According to derived from r²SCAN and from the RPA on the volume (on r²SCAN's orbitals), Cs₄AgAu₃ (Im3̄m, No. 229) has a RPA-induced shrinkage of 2.4 %.